[PET-OMAD-S (machine-learned potential)] PbSi (P6_3mc, no. 186): E_f = 0.46 eV atom⁻¹
[DFT-PBEsol] Al4N3P (P-43m): E_f = -0.96 eV atom⁻¹
[DFT (LDA)] HfZr2MoO8 (P-4m2, no. 115) (remark: doubtful: it includes the strain energy of another functional's geometry): E_f = -3.33 eV atom⁻¹
[DFT (LDA)] GeV3C3Sn (Pmm2, no. 25) (remark: doubtful: it includes the strain energy of another functional's geometry): E_f = 0.54 eV atom⁻¹
[PET-MAD-S 1.6 (machine-learned potential)] 4Hc-tantalum(IV) selenide (remark: doubtful: it includes the strain energy of another functional's geometry): E_f = -0.93 eV atom⁻¹
[DFT-PBE] Li4Rh2MgPb (R3m): E_f = -0.25 eV atom⁻¹
[DFT-PBEsol] ZrTiN2 (C2): E_f = -1.87 eV atom⁻¹
[MACE-MPA-0 (machine-learned potential)] CGeSi10 (Cm, no. 8): E_f = 0.14 eV atom⁻¹
[MACE-MPA-0 (machine-learned potential)] YCuNi4 (Cmmm, no. 65): E_f = -0.30 eV atom⁻¹
[DFT (LDA)] GeTi2C2Sn (P3m1): E_f = 0.22 eV atom⁻¹
[PET-OMAD-S (machine-learned potential)] Nb2Si6C5Ge3 (P3m1, no. 156) (remark: doubtful: it includes the strain energy of another functional's geometry): E_f = 0.10 eV atom⁻¹
[SCAN] ordered Ge0.25Si0.75 (P3m1, no. 156) (remark: doubtful: it includes the strain energy of another functional's geometry): E_f = 0.03 eV atom⁻¹
[DFT (r2SCAN)] ZrTaN2 (P-3m1, no. 164): E_f = -1.26 eV atom⁻¹
[revTPSS] TiMoN2 (P4/mmm, no. 123) (remark: doubtful: it includes the strain energy of another functional's geometry): E_f = -0.94 eV atom⁻¹
[DFT-PBE] InBBi2 (R3m, no. 160): E_f = 0.55 eV atom⁻¹
[DFT-PBE] Ga3AlAsSb3 (P3m1, no. 156): E_f = -0.17 eV atom⁻¹
[PET-MAD-S 1.6 (machine-learned potential)] ZrS2 (zirconium disulphide) (Fm-3m, no. 225): E_f = -1.52 eV atom⁻¹; vs lab value: ZrS2 (hexagonal, P-3m1): formation enthalpy = -577.4 kJ/mol, or -1.995 eV/atom (298 K)
[DFT-PBEsol] TiNb4Ru5 (P4/mmm, no. 123): E_f = -0.30 eV atom⁻¹
[DFT-PBEsol] SnC7 (Cm, no. 8): E_f = 0.71 eV atom⁻¹
[PET-OMat-S (machine-learned potential)] Ag3Cu3Pb2 (Pmm2, no. 25): E_f = 0.15 eV atom⁻¹
[DFT-PBE] Ba2ZrSnO6 (P4/mmm): E_f = -2.77 eV atom⁻¹
[PET-MAD-S 1.6 (machine-learned potential)] Ti2S3Se (P3m1) (remark: doubtful: it includes the strain energy of another functional's geometry): E_f = -1.47 eV atom⁻¹
[DFT-PBE] Al3CoN (R3m, no. 160): E_f = -0.11 eV atom⁻¹
[SevenNet-l3i5 (machine-learned potential)] Zn6S5Te (P3m1, no. 156): E_f = -0.72 eV atom⁻¹
[WC] IrCuAl (Fmmm, no. 69) (remark: doubtful: it includes the strain energy of another functional's geometry): E_f = -0.07 eV atom⁻¹
[MACE-MPA-0 (machine-learned potential)] ordered Sn0.75Si0.25O2 (Immm, no. 71): E_f = -1.98 eV atom⁻¹
[DFT-PBEsol] TiHf2NbSe8 (Cmm2, no. 35): E_f = -0.98 eV atom⁻¹
[DFT-PBE] ordered Hf0.5Zr0.5N (Pmmn, no. 59): E_f = -1.66 eV atom⁻¹
[WC] HfNbMo2C2 (P3m1, no. 156): E_f = -0.44 eV atom⁻¹
[DFT (LDA)] CsLaTi2S6 (P-6m2, no. 187) (remark: doubtful: it includes the strain energy of another functional's geometry): E_f = -1.61 eV atom⁻¹
[PET-OMat-S+D3(BJ) (machine-learned potential)] chalcopyrite LiInTe2 (I-42d): E_f = -0.59 eV atom⁻¹
[DFT-PBEsol] MoTe2, sheet: E_f = -0.26 eV atom⁻¹